formula  space group  case  functional  V/N [Å^3/atom]
TiVN2  R-3m  -2.4% uniaxial strain along [11-20]  GFN1-xTB (tight binding)  8.3